YbNiPtAs2 [P4/mmm], 2 + 2 superlattice; DFT-r2SCAN; atomic volume: 17.5 Å3/atom